Within rev-vdW-DF2, CHC adlayer on Si-terminated NiSi2(111) (supercell area of 1.15 nm²) (remark: the surface itself rearranges; lies above a mixture of thinner and denser layers in rev-vdW-DF2) is found to have a work function (2.6 per nm²) of 4.37 eV, a mean Bader charge per adsorbate (2.6 per nm²) of -1.96 e, a work function (3.5 per nm²) of 4.37 eV, a mean Bader charge per adsorbate (3.5 per nm²) of -2.03 e, a work function (9.5 per nm²) of 3.54 eV and a mean Bader charge per adsorbate (9.5 per nm²) of -1.28 e.
wurtzite GaN with 16.7% Lu on the cation sublattice ((0001) growth plane, +3% biaxial strain, one quasi-random Ga40Lu8N48 simulation cell, free of domain walls) was studied in GGA-PBEsol (remark: the same calculation in r2SCAN+rVV10 missed its lab check), where its piezoelectric constant d33,f of a clamped film (along its normal) equals 8.29 pm/V.
An In atom (bonded to 5 O at 2.08 to 2.17 Å) in amorphous In-Ga-Zn-O (In:Ga:Zn = 2:1:1) (quenched, defect-free, sample ID 2) was studied in r²SCAN (remark: such values missed their lab check, which had only other elements; a learned potential made the glass; the sign means little, as η is near 1), where its quadrupole coupling C_Q of ¹¹⁵In equals 139 MHz and its field-gradient asymmetry η equals 0.94.
Within RPBE + Boltzmann transport, delta-AuSn (space group P63/mmc) (remark: the same calculation in r2SCAN missed its lab check) is found to have a phonon-limited resistivity at 673 K (along a) of 27.5 μΩ cm, a phonon-limited resistivity at 673 K (along c) of 39.5 μΩ cm and a phonon-limited resistivity at 673 K (averaged over directions) of 30.6 μΩ cm.
Within DD-PBE0 on HSE06 geometries, a hafnium–oxygen divacancy (V_Hf–V_O) in HfSiO4 (space group No. 141) (charge -3, spin 1/2, about Cs symmetry, nucleus: Hf with 7 O at 1.97 to 2.28 Å, 3.11 Å from the atom with the most spin) (remark: the isotropic part lacks core polarization) is found to have an isotropic ¹⁷⁷Hf hyperfine coupling a of 3.72 MHz and an axial ¹⁷⁷Hf hyperfine coupling b (A∥ = a + 2b) of 2.40 MHz.
Within ωB97M-V//ωB97X-D3(BJ), the gas-phase dissociative electron attachment e⁻ + IrHCl → IrH + Cl⁻ (remark: not checked against measurements) is found to have a thermochemical threshold energy at 0 K of -0.18 eV.
Within rev-vdW-DF2, Al in place of one Si atom 3.2 Å below the Si-terminated Mo3Si(110) surface (remark: this method missed its lab check on pure metals) is found to have a substitution energy (Al taken from solid Al, Si returned to solid Si) of 0.24 eV.
A tantalum atom occupying a titanium lattice site (Ta_Ti) in C54-TiSi2 was studied in r²SCAN (remark: not checked against measurements), where its lowest principal value of the elastic dipole (positive if it expands the crystal) equals 0.7 eV, its middle principal value of the elastic dipole (positive if it expands the crystal) equals 0.9 eV and its highest principal value of the elastic dipole (positive if it expands the crystal) equals 1.5 eV.
C on N's site in wurtzite InN (space group P63mc) was studied in HSE (remark: an unsure finite-size correction; this method missed its lab check on levels), where its zero phonon line (hole capture at charge -1) equals 0.51 eV.
Within r²SCAN, Zn substituting for Ge at the 90° Shockley partial in Ge (space group No. 227) (Burgers vector 1/6⟨112⟩, line along ⟨110⟩, glide plane (111), core structure: glide set, with the double-period reconstruction, one defect per 16.1 Å of line) (remark: this method missed its lab check in Si) is found to have a binding energy to the dislocation (positive if they attract, charge -2) of 0.49 eV.
The ligand transfer F* + Si(CH3)4 → CH3* + SiF(CH3)3, which hands CH3 to a top Ga atom (originally bonded to 5 F) on 5-fold site on the GaF3(01-12) surface (2.01 nm² supercell) was studied in ωB97M-V//r2SCAN+rVV10 (remark: r2SCAN+rVV10 missed its lab check on barriers), where its activation barrier (from the adsorbed state) equals 0.63 eV, its transition-state energy (relative to the separated reactants) equals -0.36 eV, its reverse barrier (from the adsorbed products) equals 1.27 eV and its overall barrier (largest rise from any state to a later one, desorption included) equals 1.51 eV.
O at the bcc Mo Σ5(001) twist boundary (interstitial dopant, areal concentration 1.01×10¹⁸ m⁻²) was studied in PBEsol + Landauer transport (remark: the same calculation in r2SCAN missed its lab check on pure metals' clean boundaries; may not be converged), where its specific resistance added to the clean boundary's equals 0.040 fΩ m², its specific resistance equals 1.11 fΩ m², its mean electron reflection probability equals 58.5 % and its Landauer conductance per area equals 0.5276 ×10¹⁵ S/m².
Within scalar-relativistic r2SCAN, the isolated neutral F–Cs diatomic system (lowest electronic state located, positive if the negative end points away from Cs) is found to have a dipole moment (1.1 Å apart) of -0.57 D, a dipole moment (1.2 Å apart) of -0.71 D, a dipole moment (1.3 Å apart) of -0.65 D, a dipole moment (1.4 Å apart) of -0.38 D, a dipole moment (1.5 Å apart) of 0.14 D and a dipole moment (1.6 Å apart) of 0.90 D.
Within r2SCAN ΔSCF on HSE06 geometries, a Zr atom (bonded to 6 O at 1.98 to 2.23 Å; 2.8 Å from the defect's centre; 1.1 Å into the amorphous ZrO2 from the interface) at interstitial H (charge +1; at the interface) in a stack of amorphous ZrO2 on amorphous Al2O3 (remark: atoms' shifts narrowly missed their lab check; one small model of the interface) is found to have a core-level Zr 3d binding-energy shift (relative to the same atom without the defect) of 0.46 eV.
the bcc-W(110)/Ru2Al3(110) (Os2Al3 structure) heterointerface (bottom-up sequence, lattice matching 13:3 (surface cells), largest strain 2%, in-plane rotation of close-packed rows 1° per successive crystal) was studied in r²SCAN (remark: an idealized interface), where its net Bader charge per area of the lower W equals -1.3 e/nm² and its net Bader charge per area of the upper Ru2Al3 equals 1.3 e/nm².
Gd on Si's site in 4H-SiC (space group P63mc) (on the 2a site with 4 C neighbours at a mean 1.88 Å, with the pure elements as reservoirs) was studied in rev-vdW-DF2 with HSE06 band edges (remark: not converged with the cell's size; the guest's 4f shell is frozen; not checked against measurements), where its formation energy with Fermi level in mid gap equals 4.01 eV and its most stable charge with Fermi level in mid gap equals -1 e.
Dicarbonyl(methylcyclopentadienyl)(nitrosyl)molybdenum adsorbed on a full inhibitor layer of acetylacetone (enol) (bound by Hacac + NH2* → C5H7O2* + NH3; 3.4 per nm²), less one molecule per cell, on amorphous Si3N4 with 4.3 NH2 and 4.3 NH per nm² (1.16 nm² cell) was studied in r2SCAN+rVV10 (remark: one patch of a glass that a learned potential made; the slab has a lower form), where its shortest distance from the molecule's C to an inhibitor's H equals 2.50 Å, its height of the precursor's Mo above the undisturbed layer's top heavy atom equals 1.4 Å and its net Bader charge of the adsorbed molecule equals -0.01 e.
a 180° domain wall of (010) orientation in ZrO2 in its polar orthorhombic Pca2_1 structure (with the tetragonal pattern reversed and the polar layers shifted by half a cell, strained across the polar axis by -3% along a and 0% along b) was studied in r²SCAN (remark: not checked against measurements; the cell's two walls differ; a lower form on the path isn't counted), where its wall energy equals 192.5 mJ/m² and its barrier for the whole wall to move one step (with oxygen staying in its cation tetrahedron) equals 146.6 mJ/m².
Within r²SCAN, an O atom (bonded to 2 In, 1 Ga and 1 Zn; 3.05 Å from the defect) at an O vacancy holding two H (charge +2; as one H on metal and a hydroxyl; the missing O was bonded to 1 In, 1 Ga and 2 Zn; nearest metals In at 2.0 Å, Zn at 2.2 Å, Zn at 2.4 Å, Ga at 2.6 Å and Zn at 3.5 Å) in amorphous In-Ga-Zn oxide (In:Ga:Zn = 1:1:2) (remark: not checked against measurements; a learned potential made the glass; includes a lasting rearrangement of the glass; without the cell's charged background, about 0.2 eV higher per unit of positive charge; with the core hole its sign may differ) is found to have an initial-state O 1s binding-energy shift (relative to its element's mean in the defect-free film) of 0.31 eV and an initial-state O 1s binding-energy shift (relative to the same atom without the defect) of 0.02 eV.
Within optB88-vdW//r2SCAN+rVV10, the reaction Mo(C6H6)2 → Mo(C6H6)* + C6H6* at a full inhibitor layer of acetic acid (bound by AcOH → C2H3O2* + ½ H2; 7.4 per nm²) on bare (110) face of tungsten (surface cell area 1.48 nm²) (remark: not checked against measurements; a structure isn't fully relaxed; a surface atom is drawn up, over an unknown barrier; from a constrained structure, not a true saddle; includes a rearrangement of the surface; its electronic state is in doubt; the inhibitors move aside, over an unknown barrier) is found to have a transition-state energy (relative to the separated reactants) of 8.65 eV and a shift of the transition-state energy by the inhibitor (inhibited less uninhibited surface, each at its best site) of 11.43 eV.
An O atom (bonded to 3 Ga at 1.82 to 1.92 Å) (the higher in coupling of 2 such) in Ga2O3 (amorphous) (quenched, defect-free, sample ID 2) was studied in r²SCAN (remark: such values missed their lab check; a learned potential made the glass), where its quadrupole coupling C_Q of ¹⁷O equals 5.20 MHz and its field-gradient asymmetry η equals 0.65.
Pca2₁ ZrO2 with 6.25% Ti on the cation sites ((001) thin film, in-plane biaxial strain 0%, one Zr30Ti2O64 quasirandom supercell, homogeneous ferroelectric switching along the Pbcm path in which O²⁻ penetrates the cation planes) was studied in HSE06 on r2SCAN+rVV10 geometries (remark: not checked against measurements), where its switching barrier equals 155.6 meV per formula unit.
Ru(CH3)Cl3* + H* → RuCl3* + CH4* on Al-terminated RuAl(100) was studied in harmonic transition-state theory on r2SCAN+rVV10//rev-vdW-DF2 (remark: the same calculation in rev-vdW-DF2 missed its lab check on barriers), where its log10 of the forward rate constant in s⁻¹ (200 °C, per site at unit coverages) equals 5.8, its log10 of the forward rate constant in s⁻¹ (300 °C, per site at unit coverages) equals 7.2 and its log10 of the forward rate constant in s⁻¹ (400 °C, per site at unit coverages) equals 8.2.
the first transition state in the aqueous cleavage of the Si-Si bond of Si(OH)3-SiH3 (a cluster model of silicon) by water (helped by ethylenediamine) (3 further explicit waters, etchant at 1 mol/L, associative path; at this point: Si-O forms and 2 H transfers) was studied in ωB97M-V/SMD//B3LYP-D4, where its Si-Si Wiberg bond order (bond to the leaving group) equals 0.87, its intrinsic atomic orbital charge on the central Si equals 1.51 e, its intrinsic atomic orbital charge on the leaving Si equals 0.26 e and its Si-O Wiberg bond order (forming bond) equals 0.36.